Computed values

Q: What does RPBE on rescaled r²SCAN geometries give for the Cu-P pair (Cu on Mo's site and P on Mo's site) in Mo in Im-3m (108-site supercell) (remark: not checked against measurements; may not be converged with the k-mesh; only an order of magnitude, with no vibrational entropy)?
A: The equilibrium log₁₀[c_pair/(c_1 c_2)] in dilute solution at 100 °C (c_1 and c_2 for unpaired atoms, all concentrations per host atom) is 2.6 and the equilibrium log₁₀[c_pair/(c_1 c_2)] in dilute solution at 400 °C (c_1 and c_2 for unpaired atoms, all concentrations per host atom) is 1.9.